According to r2SCAN+SOC, CsKS<sub>2</sub>SeTi in C2/m has a valence-band spin splitting Δ<sub>v</sub> of 0.00 meV, a VB spin-splitting coefficient α of 0.00 eV Å, a conduction band spin-splitting energy of 0.00 meV and a coefficient α of the linear-in-k spin splitting in the conduction band of 0.00 eV Å.
According to r2SCAN+rVV10, C9H11AlO2Se in P-1 has an elastic constant C<sub>44</sub> of 5.0 GPa, an elastic constant C<sub>55</sub> of 7.4 GPa, an elastic constant C<sub>66</sub> of 6.7 GPa, an elastic constant C<sub>14</sub> of -2.7 GPa, an elastic constant C<sub>15</sub> of -1.3 GPa and an elastic constant C<sub>16</sub> of 1.3 GPa.
According to r²SCAN, HfPt6Cu in P4/mmm has a CIELAB lightness of 82, an a* of -5, a b* of -3 and a CIELAB chroma of 6.
According to r2SCAN+rVV10, NpSe2BrCl in P-1 has a V/N of 30 Å3/atom.
At the r²SCAN level, Au<sub>5</sub>GeSr<sub>2</sub> in I4mm shows a wavelength at the reflectance minimum of 540 nm and a reflectance R(λ<sub>dip</sub>) of 53 %.
At the r2SCAN+rVV10 shifted to the HSE06 gap level, RbPuCl6 in P-31c shows a RI at 589 nm (polarization ⊥ c) of 1.97 and a n<sub>c</sub>(589 nm) of 1.95.
At the r²SCAN level, AuIn<sub>5</sub>Y<sub>6</sub> in Cmmm shows a bulk modulus B<sub>0</sub> of 66 GPa.
According to r2SCAN+U, MgO<sub>8</sub>Sc<sub>2</sub>V<sub>2</sub> in C2 has a ⟨V<sub>Bader</sub>⟩(Mg) of 5.5 Å³, a ⟨V<sub>Bader</sub>⟩(Sc) of 8.8 Å³, a ⟨V<sub>Bader</sub>⟩(V) of 7.0 Å³ and a ⟨V<sub>Bader</sub>⟩(O) of 15.8 Å³.